First-principles data

When the (100) surface plane of HfCoPt$_2$ (I4/mmm) (d$_{slab}$ = 7.8 Å) is calculated with r2SCAN meta-GGA (remark: doubtful: it includes the strain energy of another functional's geometry), the surface energy is 2.52 J/m2.
We ran DFT (PBEsol) on the (100) surface plane of Fe$_3$Al (I4/mmm) (d$_{slab}$ = 4.0 Å) and found that its surface energy is 2.47 J/m2.
When the (11-20) surface plane of In$_2$CoNiSb$_2$ (R3m) (d$_{slab}$ = 4.3 Å) is calculated with MACE-MPA-0 (machine-learned potential), the surface energy is 0.67 J/m2.
When the (100) surface of BaAg4Sb2 (P42/mnm) (12.7 Å film) is calculated with HSE06 hybrid DFT (remark: doubtful: it includes the strain energy of another functional's geometry), the surface energy is 0.55 J/m2.
We ran optPBE-vdW on the (010) surface plane of HgZn$_4$S$_3$Te$_2$ (Cm) (d$_{slab}$ = 4.1 Å) (remark: doubtful: it includes the strain energy of another functional's geometry) and found that its surface energy is 0.29 J/m2.
When the (100) surface of Co3Ga2Ge2 (Immm) (7.8 Å film) is calculated with r2SCAN meta-GGA, the surface energy is 1.27 J/m2.
We ran SCAN+rVV10 on the (11-20) surface plane of Ga$_2$Al$_2$NP$_3$ (P3m1) (d$_{slab}$ = 3.7 Å) (remark: doubtful: it includes the strain energy of another functional's geometry) and found that its surface energy is 0.56 J/m2.
We ran WC on the (11-20) surface plane of Sn$_3$Ge$_4$C (P3m1) (d$_{slab}$ = 10.1 Å) (remark: doubtful: it includes the strain energy of another functional's geometry) and found that its surface energy is 0.61 J/m2.
We ran HSE06 hybrid DFT on the (11-20) surface plane of ordered Ga$_{0.75}$Al$_{0.25}$N (R3m) (d$_{slab}$ = 6.3 Å) and found that its surface energy is 2.03 J/m2.
We ran HSE12s on the (100) surface plane of GaP (P4$_2$/mnm) (d$_{slab}$ = 13.3 Å) (remark: doubtful: it includes the strain energy of another functional's geometry) and found that its surface energy is 0.57 J/m2. Experiment gives GaP (F-43m) a surface energy of 2.6 J/m² (single crystal, (100) face, indentation bend fracture).
We ran optB88-vdW on the (100) surface plane of Mg$_7$Sn (I4/mmm) (d$_{slab}$ = 11.2 Å) (remark: doubtful: it includes the strain energy of another functional's geometry) and found that its surface energy is 0.80 J/m2.
When the (100) surface plane of Hf$_5$C$_4$N (C2/m) (d$_{slab}$ = 14.1 Å) is calculated with r2SCAN meta-GGA, the surface energy is 4.25 J/m2.
We ran HSE06 hybrid DFT on the (010) surface of AcCN2F (P21/m) (6.2 Å film) and found that its surface energy is 0.67 J/m2.
We ran HSE06 hybrid DFT on the (010) surface plane of IrCuB (Fdd2) (d$_{slab}$ = 9.9 Å) (remark: doubtful: it includes the strain energy of another functional's geometry) and found that its surface energy is 2.13 J/m2.
We ran PET-MAD-S 1.6+D3(BJ) (machine-learned potential) on the (11-20) surface of InGa3PAs3 (R3m) (8.1 Å film) and found that its surface energy is 0.75 J/m2.
When the (0001) surface plane of Mg$_6$Ir$_2$Rh (P-3m1) (d$_{slab}$ = 8.4 Å) is calculated with r2SCAN meta-GGA, the surface energy is 1.18 J/m2.